antipolar Pbca Hf0.5Zr0.5O2 (100) slab in vacuum (6 cation layers), Miller indices referred to a 10.0 × 5.2 × 5.1 Å cell, alternating Hf and Zr planes, 2 O replaced by NH per 27 Å² cell on each surface by HSE06 on r2SCAN+rVV10 geometries (remark: not checked against measurements; the bare film is only metastable) → energy change from the bare film (per O replaced by NH, taking up NH3 and giving off H2O, negative if favorable) 0.823 eV
a free-standing (010) film of 6 cation layers cut from polar orthorhombic (Pca21) HfO2, polar axis c, with 2 × (O added as a peroxide) on each face per 26 Å² cell by HSE06 on r2SCAN+rVV10 geometries (remark: not checked against measurements; the bare film is only metastable) → energy change from the bare film (per O added as a peroxide, taking up O2, negative if favorable) 0.285 eV, change in ionisation energy from the bare film (from the bulk band edge, mean of both faces) 1.15 eV
unsupported 6-cation-layer (100) slab cleaved from ferroelectric o-ZrO2 (Pca21), peroxide-type oxygen adsorption on both sides, 2 O per side per 26 Å² cell, polar c-axis by r2SCAN on r2SCAN+rVV10 geometries (remark: not checked against measurements; the bare film is only metastable) → energy change from the bare film (per O added as a peroxide, taking up O2, negative if favorable) 0.407 eV